Calculated properties

## Mn₃IrN in No. 166
DFT (PBE) results
remark: not the ground state; doubtful
N(E) within ~0.4 eV of E_F: 1.008 states/eV per atom

## AgCuAl in No. 156, (11-20)-oriented surface, 4.2-Å-thick slab
DFT (PBEsol) results
vacuum work function: 4.5 eV

## corundum-type In2O3 in R-3c, (0001) surface, 9.7 Å film
PBE+D3(BJ) results
calculated lowest direct band-gap energy E_dir: 1.525 eV
experimental value: bulk In2O3 (Ia-3): optical gap = 3.7 eV

## CoNiGe2 in Pmc21
r2SCAN meta-GGA results
N(E) within ~0.2 eV of E_F: 0.294 states/eV per atom

## LiF in Fm-3m, (001) surface, 13.7 Å film
DFT (PBE) results
remark: doubtful: it includes the strain energy of another functional's geometry
surface energy γ: 0.2 J/m^2
experimental value: LiF (Fm-3m): surface energy = 0.34 J/m² (experimental)

## Mg2CdSnO4 in Pm, neutral O vacancy (next to 2 Cd, 1 Mg and 1 Sn), 32-atom cell
HSE06@PBE results
calculated widest gap in the density of states around E_F: 1.239 eV
calculated ε(lowest unoccupied) − ε(highest occupied): 1.239 eV

## Co₂AgCu₂ in No. 12
EAM (force field) results
bulk modulus: 130 GPa

## lithium chloride, film with its surfaces parallel to the (110) planes, thickness ≈ 7 Å, Ag substituted for the outermost Li
DFT (PBEsol) results
mean nearest-neighbour distance: 2.535 Å
separation of the outermost nuclei along the surface normal: 5.802 Å
nearest-neighbor distance between a substituted site and the rest of the film: 2.539 Å